According to harmonic transition-state theory on r²SCAN+rVV10//rev-vdW-DF2, the dissociation of adsorbed CH<sub>3</sub>C(N)NH into adsorbed CH<sub>3</sub>C(N)N and H on the Al/Co-terminated CoAl(110) surface (remark: the same calculation in rev-vdW-DF2 missed its lab check on barriers; the slab's lower magnetic state isn't used) has a base-10 logarithm of the forward reaction rate constant in s⁻¹ at 200 °C of 4.3, a base-10 logarithm of the forward reaction rate constant in s⁻¹ at 300 °C of 5.9, a base-10 logarithm of the forward reaction rate constant in s⁻¹ at 400 °C of 7.0 and a log10 of the reverse reaction rate per site in s⁻¹ at unit coverages and 300 °C of 1.9.

At the harmonic transition-state theory on RPBE//rev-vdW-DF2 level, the reaction SiBrCl3* → SiBrCl2* + Cl* on Si-terminated TiSi(210) (axes b < c < a) (remark: the reactant is unbound in this method, so this means little) shows a base-10 logarithm of the forward reaction rate constant in s⁻¹ at 200 °C of 6.2, a base-10 logarithm of the forward reaction rate constant in s⁻¹ at 300 °C of 7.3 and a base-10 logarithm of the forward reaction rate constant in s⁻¹ at 400 °C of 8.0.

At the harmonic transition-state theory on r²SCAN+rVV10//rev-vdW-DF2 level, the reaction SiH2N(C(CH3)(NCH3))(CH3)* → Me-amd* + SiH2* on Co/Si-terminated CoSi(100) (Me-amd: N,N'-dimethylacetamidinate) (remark: the same calculation in rev-vdW-DF2 missed its lab check on barriers; the slab's lower magnetic state isn't used) shows a base-10 logarithm of the forward reaction rate constant in s⁻¹ at 200 °C of 13.0, a base-10 logarithm of the forward reaction rate constant in s⁻¹ at 300 °C of 13.0, a base-10 logarithm of the forward reaction rate constant in s⁻¹ at 400 °C of 13.0 and a log10 of the reverse reaction rate per site in s⁻¹ at unit coverages and 300 °C of 9.1.

At the harmonic transition-state theory on RPBE//rev-vdW-DF2 level, the reaction Mo((CH3)3CN)2(N(CH3)2)2* → Mo((CH3)3CN)2(N(CH3)2)* + N(CH3)2* on Mo(110) precovered with 3.4 C2H5 per nm² (cell cross-section 1.75 nm^2) (remark: the layer rearranges into a higher form than its reference, and a lower one may exist; the barrier may be too high, as the path starts above the reactants' lowest state; may be too fast, as any rise to the separated fragments isn't counted; the reactant is unbound in this method, so this means little) shows a base-10 logarithm of the forward reaction rate constant in s⁻¹ at 200 °C of 13.0, a base-10 logarithm of the forward reaction rate constant in s⁻¹ at 300 °C of 13.1 and a base-10 logarithm of the forward reaction rate constant in s⁻¹ at 400 °C of 13.1.

According to harmonic transition-state theory on optB88-vdW//rev-vdW-DF2, the reaction BF2* → BF* + F* on Rh(111) (remark: the same calculation in rev-vdW-DF2 missed its lab check on barriers) has a base-10 logarithm of the forward reaction rate constant in s⁻¹ at 200 °C of 2.8, a base-10 logarithm of the forward reaction rate constant in s⁻¹ at 300 °C of 4.5, a base-10 logarithm of the forward reaction rate constant in s⁻¹ at 400 °C of 5.7 and a log10 of the reverse reaction rate per site in s⁻¹ at unit coverages and 300 °C of 9.3.

According to harmonic transition-state theory on r²SCAN+rVV10//rev-vdW-DF2, the surface reaction TaF(ads) → Ta(ads) + F(ads) on Al-terminated Al<sub>3</sub>Ta(110) (remark: the same calculation in rev-vdW-DF2 missed its lab check on barriers) has a base-10 logarithm of the forward reaction rate constant in s⁻¹ at 200 °C of -0.3, a base-10 logarithm of the forward reaction rate constant in s⁻¹ at 300 °C of 1.9, a base-10 logarithm of the forward reaction rate constant in s⁻¹ at 400 °C of 3.5 and a log10 of the reverse reaction rate per site in s⁻¹ at unit coverages and 300 °C of 10.0.

According to harmonic transition-state theory on optB88-vdW//rev-vdW-DF2, the step from cyclo[CCHCHCHCHCH]* and O* (initial state) to cyclo[CCCHCHCHCH]* and OH* (final state) on the Ir(111) facet (remark: the same calculation in rev-vdW-DF2 missed its lab check on barriers) has a log10 of the forward rate constant in s⁻¹ at 200 °C, per site at unit coverages of -2.3, a log10 of the forward rate constant in s⁻¹ at 300 °C, per site at unit coverages of 0.5, a log10 of the forward rate constant in s⁻¹ at 400 °C, per site at unit coverages of 2.5 and a log10 of the reverse reaction rate per site in s⁻¹ at unit coverages and 300 °C of 2.1.

According to harmonic transition-state theory on RPBE//rev-vdW-DF2, C<sub>2</sub>H<sub>6</sub>* dissociation to C<sub>2</sub>H<sub>5</sub>* + H* at the (10-15) surface of ruthenium (remark: the reactant is unbound in this method, so this means little) has a base-10 logarithm of the forward reaction rate constant in s⁻¹ at 200 °C of 6.6, a base-10 logarithm of the forward reaction rate constant in s⁻¹ at 300 °C of 7.6 and a base-10 logarithm of the forward reaction rate constant in s⁻¹ at 400 °C of 8.3.

According to harmonic transition-state theory on rev-vdW-DF2, SiClI<sub>2</sub>* ⟶ SiI<sub>2</sub>* + Cl* at the Si-terminated (011) facet of PtSi (lattice constants b < a < c) (remark: this method missed its lab check on barriers; a bond is so stretched that an adsorbate may be little more than its pieces; an earlier saddle may be higher; further bonds break past the saddle) has a base-10 logarithm of the forward reaction rate constant in s⁻¹ at 200 °C of 12.1, a base-10 logarithm of the forward reaction rate constant in s⁻¹ at 300 °C of 12.2 and a base-10 logarithm of the forward reaction rate constant in s⁻¹ at 400 °C of 12.2.

According to harmonic transition-state theory on rev-vdW-DF2, the elementary step SiH<sub>2</sub>* + * → SiH* + H* on tetragonal MoSi<sub>2</sub>(112) with Si termination (remark: this method missed its lab check on barriers; the surface itself rearranges; no saddle, as the path falls straight to the products) has a base-10 logarithm of the forward reaction rate constant in s⁻¹ at 200 °C of 6.7, a base-10 logarithm of the forward reaction rate constant in s⁻¹ at 300 °C of 7.7, a base-10 logarithm of the forward reaction rate constant in s⁻¹ at 400 °C of 8.4 and a log10 of the reverse reaction rate per site in s⁻¹ at unit coverages and 300 °C of 6.0.

According to harmonic transition-state theory on RPBE//rev-vdW-DF2, the elementary step SiCl<sub>3</sub>F* + * → SiCl<sub>3</sub>* + F* on C54-TiSi<sub>2</sub>(111) with Si termination (remark: DFT didn't follow the whole path; the reactant is unbound in this method, so this means little) has a base-10 logarithm of the forward reaction rate constant in s⁻¹ at 200 °C of 1.6, a base-10 logarithm of the forward reaction rate constant in s⁻¹ at 300 °C of 3.4 and a base-10 logarithm of the forward reaction rate constant in s⁻¹ at 400 °C of 4.7.

According to harmonic transition-state theory on optB88-vdW//rev-vdW-DF2, the step in which surface-bound Al(N(CH3)2)3 and TiI4 react to leave Al(N(CH3)2)3I and TiI3 bound to the aluminum-terminated (110) face of gamma-TiAl (remark: the same calculation in rev-vdW-DF2 missed its lab check on barriers; an adsorbed state has a lower form, perhaps behind a barrier; the program warned about an electronic state; close to its periodic image, so may depend on the cell's size; a lower minimum lies just before the saddle) has a log10 of the forward rate constant in s⁻¹ at 200 °C, per site at unit coverages of 13.0, a log10 of the forward rate constant in s⁻¹ at 300 °C, per site at unit coverages of 13.1 and a log10 of the forward rate constant in s⁻¹ at 400 °C, per site at unit coverages of 13.1.

At the harmonic transition-state theory on rev-vdW-DF2 level, the reaction C2H5* → CH3* + CH2* on Si-terminated ZrSi2(021) (axes c < a < b) (remark: this method missed its lab check on barriers) shows a base-10 logarithm of the forward reaction rate constant in s⁻¹ at 200 °C of -10.1, a base-10 logarithm of the forward reaction rate constant in s⁻¹ at 300 °C of -6.0, a base-10 logarithm of the forward reaction rate constant in s⁻¹ at 400 °C of -3.1 and a log10 of the reverse reaction rate per site in s⁻¹ at unit coverages and 300 °C of -8.1.

At the harmonic transition-state theory on RPBE//rev-vdW-DF2 level, WOBr<sub>3</sub>* dissociation to WOBr<sub>2</sub>* + Br* at the (110) surface of tungsten (remark: a bond is so stretched that an adsorbate may be little more than its pieces; the barrier may be too low, as DFT didn't follow the whole path; the path may not begin at the reactant's pose; DFT didn't follow the whole path) shows a base-10 logarithm of the forward reaction rate constant in s⁻¹ at 200 °C of 10.0, a base-10 logarithm of the forward reaction rate constant in s⁻¹ at 300 °C of 10.4 and a base-10 logarithm of the forward reaction rate constant in s⁻¹ at 400 °C of 10.7.

According to harmonic transition-state theory on optB88-vdW//rev-vdW-DF2, the reaction CHNH* → HCN* + H* on Si/Ti-terminated Ti5Si3(0001) (remark: the same calculation in rev-vdW-DF2 missed its lab check on barriers; the program warned about an electronic state) has a base-10 logarithm of the forward reaction rate constant in s⁻¹ at 200 °C of 6.2, a base-10 logarithm of the forward reaction rate constant in s⁻¹ at 300 °C of 7.5 and a base-10 logarithm of the forward reaction rate constant in s⁻¹ at 400 °C of 8.3.

According to harmonic transition-state theory on r²SCAN+rVV10//rev-vdW-DF2, the step Al(N(CH<sub>3</sub>)<sub>2</sub>)(C<sub>2</sub>H<sub>5</sub>)* → Al(C<sub>2</sub>H<sub>5</sub>)* + N(CH<sub>3</sub>)<sub>2</sub>* on the Al/Sc-terminated Al<sub>3</sub>Sc(111) surface (remark: the same calculation in rev-vdW-DF2 missed its lab check on barriers; the saddle has no imaginary mode on a rigid slab) has a base-10 logarithm of the forward reaction rate constant in s⁻¹ at 200 °C of 5.8, a base-10 logarithm of the forward reaction rate constant in s⁻¹ at 300 °C of 7.1, a base-10 logarithm of the forward reaction rate constant in s⁻¹ at 400 °C of 8.1 and a log10 of the reverse reaction rate per site in s⁻¹ at unit coverages and 300 °C of 9.6.